First-principles data

At the r2SCAN level, MnFeAl2 (space group I4/mmm) (remark: metallic, and in good metals electrons carry most of the heat) shows a bulk-to-shear modulus ratio of 1.70, a speed of sound (longitudinal) of 6.44 km s⁻¹, a vt of 3.70 km s⁻¹, an average sound velocity of 4.11 km s⁻¹, a θD of 515 K and a minimum lattice thermal conductivity κ_min of 1.4 W/m-K.
According to r²SCAN shifted to the HSE06 gap+SOC, InBiSe2 (space group R3m) has a computed absorption onset energy minus bandgap of 0.01 eV, a direct-transition absorption onset at α = 10 × 10⁴ cm⁻¹ of 0.96 eV, a direct optical absorption coefficient α at λ = 589 nm of 52 per μm and a photovoltaic efficiency limit of a 0.5 μm film from direct optical transitions of 4.2 %.
According to r2SCAN, AlZrIr2 (space group I4/mmm) has an average Ir Bader charge of -1.84 e, an average Zr Bader charge of 1.80 e and an average Al Bader charge of 1.89 e.
At the r2SCAN level, CaPaP2O8 (space group P-1) shows an avg. Bader vol. (Ca) of 11.6 Å³, an avg. Bader vol. (Pa) of 16.3 Å³, an avg. Bader vol. (P) of 2.7 Å³ and an avg. Bader vol. (O) of 13.6 Å³.
According to r²SCAN+rVV10, Zr4MgTe8 (space group C2/m) has an elastic shear modulus of 26.9 GPa, an elastic modulus of 65.9 GPa, a Poisson ratio of 0.22, a mass density of 6.13 g/cc, a bulk modulus −V(∂P/∂V) of 38.8 GPa and an elastic anisotropy (universal index) of 0.38.
At the r2SCAN level, Ba3Cu3Sc4O12 (space group I4/mcm) shows an effective density of states in the valence band at 300 K of 1.1e+20 cm^-3, an E(VB) − E(VB−1) in the spin channel of the valence-band maximum of 0.00 eV and an energy distance to the opposite-spin VBM of 0.90 eV.
At the r²SCAN+rVV10 level, Sn3Pb2Se6 (space group C2/m) shows a Drude plasma energy ħΩ_p of 0.91 eV, a Fermi-surface rms average of vF of 2.50 ×10⁵ m/s, a bulk resistivity × electron mean free path of 158 ×10⁻¹⁶ Ω m², a lowest Drude plasma frequency of 0.81 eV, a maximum plasma frequency of 0.95 eV and a resistivity–mean free path product along the best axis of 141 ×10⁻¹⁶ Ω m².
At the r2SCAN level, PtPd2Mg4 (space group R-3m) shows an avg. Bader vol. (Mg) of 6.5 Å³, an avg. Bader vol. (Pd) of 34.3 Å³ and an avg. Bader vol. (Pt) of 28.6 Å³.